Simulation summary

Compound & Case & Functional & Remark & Result \\
\hline
reactant complex of the gas-phase reaction Hf(CH3O)3Cp + Si(OH)2(OSiH3)2 → Hf(OSi(OH)(OSiH3)2)(CH3O)2Cp + CH3OH & singlet; second reactant: a molecular model of a geminal silanol; surface modeled: silica & ωB97X-D3(BJ) & - & entropy at 298 K and 1 bar relative to the separated reactants -270.5 J/(mol K); Hf-O distance (additional bond between the two reactants) 2.25 Å; Hf-O Mayer bond order (additional bond between the two reactants) 0.33; O-Si distance (additional bond between the two reactants) 1.90 Å; O-Si Mayer bond order (additional bond between the two reactants) 0.58; total Hirshfeld charge on the first reactant's atoms 0.22 e \\
prereaction adduct in the vapor-phase silylation MoCl$_4$ + SiHCl$_3$ → Mo(SiCl$_3$)Cl$_3$ + HCl & multiplicity = 3 & ωB97X-D3(BJ) & - & entropy at 298 K and 1 bar relative to the separated reactants -149.6 J/(mol K); Mo-Cl distance (additional bond between the two reactants) 2.74 Å; Mo-Cl Mayer bond order (additional bond between the two reactants) 0.31; total Hirshfeld charge on the first reactant's atoms -0.12 e; net spin population on the first reactant's atoms 1.98 \\
product complex of the gas-phase reaction Hf(N(CH3)2)4 + Si(NH2)4 → Hf(NHSi(NH2)3)(N(CH3)2)3 + HN(CH3)2 & singlet; second reactant: a molecular model of an amino group; surface modeled: silicon nitride & ωB97X-D3(BJ) & - & entropy at 298 K and 1 bar relative to the separated reactants -206.7 J/(mol K); Hf-Si distance (additional bond between the two reactants) 3.01 Å; Hf-Si Mayer bond order (additional bond between the two reactants) 0.13; Hf-N distance (additional bond between the two reactants) 2.44 Å; Hf-N Mayer bond order (additional bond between the two reactants) 0.42; total Hirshfeld charge on the first reactant's atoms 0.01 e \\
product complex of the gas-phase protolysis Ir(acac)3 + HCl → Ir(acac)2Cl + Hacac & singlet; Hacac: acetylacetone (enol), acac: acetylacetonate & ωB97X-D3(BJ) & - & entropy at 298 K and 1 bar relative to the separated reactants -126.6 J/(mol K); total Hirshfeld charge on the first reactant's atoms 0.18 e \\
post-reactive complex for GaF$_3$ + AlI$_3$ → GaF$_2$I + AlFI$_2$ (ligand exchange, gas phase) & calculated as a singlet & ωB97X-D3(BJ) & - & entropy at 298 K and 1 bar relative to the separated reactants -153.5 J/(mol K); Ga-I distance (additional bond between the two reactants) 2.58 Å; Ga-I Mayer bond order (additional bond between the two reactants) 0.70; F-Al distance (additional bond between the two reactants) 1.76 Å; F-Al Mayer bond order (additional bond between the two reactants) 0.72; total Hirshfeld charge on the first reactant's atoms -0.32 e \\
post-reactive complex for WCl$_6$ + AlI$_3$ → WCl$_5$I + AlClI$_2$ (ligand exchange, gas phase) & calculated as a singlet & ωB97X-D3(BJ) & - & entropy at 298 K and 1 bar relative to the separated reactants -153.5 J/(mol K); Cl-I distance (additional bond between the two reactants) 4.78 Å; Cl-I Mayer bond order (additional bond between the two reactants) 0.14; Cl-Al distance (additional bond between the two reactants) 2.32 Å; Cl-Al Mayer bond order (additional bond between the two reactants) 0.60; total Hirshfeld charge on the first reactant's atoms 0.05 e \\
gas-phase MoO$_2$Br$_2$···AlH$_3$ adduct formed prior to ligand exchange to MoH(O)$_2$Br and AlH$_2$Br & calculated as a singlet & ωB97X-D3(BJ) & - & entropy at 298 K and 1 bar relative to the separated reactants -153.4 J/(mol K); Mo-Al distance (additional bond between the two reactants) 2.85 Å; Mo-Al Mayer bond order (additional bond between the two reactants) 0.22; O-Al distance (additional bond between the two reactants) 1.93 Å; O-Al Mayer bond order (additional bond between the two reactants) 0.53; total Hirshfeld charge on the first reactant's atoms 0.12 e \\
precursor complex for gas-phase conversion of SiCl$_3$(CH$_2$CH$_2$CH$_3$) and Si(O)(OSiH$_3$)$_3$ into SiCl$_3$(CHCH$_2$CH$_3$) and Si(OH)(OSiH$_3$)$_3$ & doublet; second reactant: a molecular model of a non-bridging oxygen, which is an Si-O radical; surface modeled: silica & ωB97X-D3(BJ) & - & entropy at 298 K and 1 bar relative to the separated reactants -206.2 J/(mol K); total Hirshfeld charge on the first reactant's atoms 0.11 e; net spin population on the first reactant's atoms 0.04 \\
intermediate of the gas-phase reaction Zr(N(CH3)2)4 + cyclo[OSiH2OSiH2] → Zr(OSiH2OSiH2N(CH3)2)(N(CH3)2)3 & singlet, with both the old and the new bonds; second reactant: a molecular model of a siloxane ring of two Si; surface modeled: silica & ωB97X-D3(BJ) & - & entropy at 298 K and 1 bar relative to the separated reactants -195.4 J/(mol K); total Hirshfeld charge on the first reactant's atoms 0.19 e \\
reactant adduct in the vapor-phase protolysis step MoO$_2$Cl$_2$ + HCOOH → MoO$_2$(HCOO)Cl + HCl & calculated as a singlet & ωB97X-D3(BJ) & - & entropy at 298 K and 1 bar relative to the separated reactants -161.7 J/(mol K); total Hirshfeld charge on the first reactant's atoms -0.14 e \\
reactant complex of the gas-phase abstraction Ir(MeCp)(cod) + OH → Ir(cyclo[C(CH2)CHCHCHCH])(cod) + H2O & doublet; cod: 1,5-cyclooctadiene & ωB97X-D3(BJ) & - & entropy at 298 K and 1 bar relative to the separated reactants -138.5 J/(mol K); Ir-O distance (additional bond between the two reactants) 2.14 Å; Ir-O Mayer bond order (additional bond between the two reactants) 0.70; total Hirshfeld charge on the first reactant's atoms 0.29 e; net spin population on the first reactant's atoms 0.83 \\
reactant adduct in the vapor-phase protolysis step WF$_6$ + N$_2$H$_4$ → W(NH$_2$NH)F$_5$ + HF & calculated as a singlet & ωB97X-D3(BJ) & - & entropy at 298 K and 1 bar relative to the separated reactants -160.1 J/(mol K); total Hirshfeld charge on the first reactant's atoms -0.30 e \\
pre-reaction complex for the gas-phase abstraction reaction MoOF$_4$ + SiCl$_3$ → MoOF$_3$ + SiCl$_3$F & doublet state & ωB97X-D3(BJ) & - & entropy at 298 K and 1 bar relative to the separated reactants -146.2 J/(mol K); Mo-Cl distance (additional bond between the two reactants) 2.99 Å; Mo-Cl Mayer bond order (additional bond between the two reactants) 0.26; total Hirshfeld charge on the first reactant's atoms -0.09 e; net spin population on the first reactant's atoms 0.02 \\
reactant complex of the gas-phase reaction Mo(CO)5 + cyclo[NHSiH2NHSiH2] → MoH(cyclo[NSiH2NHSiH2])(CO)5 & singlet; second reactant: a molecular model of a silazane ring of two Si; surface modeled: silicon nitride & ωB97X-D3(BJ) & a structure keeps a stray imaginary mode & entropy at 298 K and 1 bar relative to the separated reactants -172.4 J/(mol K) \\
intermediate in the gas-phase ligand-exchange reaction WF$_6$ + BH$_3$ → WHF$_5$ + BH$_2$F & singlet state, after bond formation but before bond cleavage & ωB97X-D3(BJ) & - & entropy at 298 K and 1 bar relative to the separated reactants -135.3 J/(mol K); W-B distance (additional bond between the two reactants) 2.60 Å; W-B Mayer bond order (additional bond between the two reactants) 0.23; total Hirshfeld charge on the first reactant's atoms 0.08 e \\
product complex (PC) for the silylation Nb(CH$_3$O)$_5$(g) + SiH$_4$(g) → Nb(CH$_3$O)$_4$(SiH$_3$)(g) + CH$_3$OH(g) & calculated as a singlet & ωB97X-D3(BJ) & - & entropy at 298 K and 1 bar relative to the separated reactants -146.9 J/(mol K); total Hirshfeld charge on the first reactant's atoms 0.08 e \\
the reactant complex of the gas-phase insertion MoH2Cp2 + SiCl2 → MoH(SiHCl2)Cp2 & singlet & ωB97X-D3(BJ) & - & entropy at 298 K and 1 bar relative to the separated reactants -164.2 J/(mol K); total Hirshfeld charge on the first reactant's atoms 0.36 e \\
reactant-side complex (gas-phase addition, MoO$_2$Cl$_2$ + HCHO → Mo(HCOO)(OH)Cl$_2$) & calculated as a singlet & ωB97X-D3(BJ) & - & entropy at 298 K and 1 bar relative to the separated reactants -144.9 J/(mol K); Mo-O distance (additional bond between the two reactants) 2.56 Å; Mo-O Mayer bond order (additional bond between the two reactants) 0.19; total Hirshfeld charge on the first reactant's atoms -0.14 e \\
product complex of the gas-phase reaction Si(CH3)3(OCH3) + Si(OH)3(Si(OH)3) → Si(CH3)3(Si(OH)3) + Si(OH)3(OCH3) & singlet; second reactant: a molecular model of an oxygen vacancy, which is an Si-Si bond; surface modeled: silica & ωB97X-D3(BJ) & - & entropy at 298 K and 1 bar relative to the separated reactants -183.4 J/(mol K); total Hirshfeld charge on the first reactant's atoms -0.03 e \\
the reactant complex of the gas-phase ligand exchange RuF5 + BH3 → RuHF4 + BH2F & quartet & ωB97X-D3(BJ) & - & entropy at 298 K and 1 bar relative to the separated reactants -112.2 J/(mol K); total Hirshfeld charge on the first reactant's atoms -0.24 e; net spin population on the first reactant's atoms 2.09 \\
post-reactive complex for MoOCl$_4$ + AlH$_3$ → MoH(O)Cl$_3$ + AlH$_2$Cl (ligand exchange, gas phase) & calculated as a singlet & ωB97X-D3(BJ) (ωB97X-V for some structures) & - & entropy at 298 K and 1 bar relative to the separated reactants -126.8 J/(mol K) \\
the reactant complex of the gas-phase protolysis RhCl3 + HCOOH → Rh(HCOO)Cl2 + HCl & singlet & ωB97X-D3(BJ) & a ground state's spin is unsure & entropy at 298 K and 1 bar relative to the separated reactants -166.3 J/(mol K) \\
reactant complex of the gas-phase reaction Ru(chd)(CO)2 + cyclo[NHSiH2NHSiH2] → RuH(cyclo[NSiH2NHSiH2])(chd)(CO)2 & singlet; second reactant: a molecular model of a silazane ring of two Si; surface modeled: silicon nitride; chd: 1,3-cyclohexadiene & ωB97X-D3(BJ) & a structure keeps a stray imaginary mode & entropy at 298 K and 1 bar relative to the separated reactants -185.0 J/(mol K) \\
an intermediate of the gas-phase oxidative addition RhCl3 + H2 → RhH2Cl3 & singlet, with both the old and the new bonds & ωB97X-D3(BJ) & a ground state's spin is unsure & entropy at 298 K and 1 bar relative to the separated reactants -109.0 J/(mol K) \\